Simulation summary

When ordered Na0.75Li0.25H (Pm-3m, cubic) is calculated with PBEsol, the formation enthalpy is -0.2 eV/atom. When BrClNi (R3m, rhombohedral) is calculated with PBE+D2 (remark: doubtful: it includes the strain energy of another functional's geometry), the formation enthalpy is -0.6 eV/atom.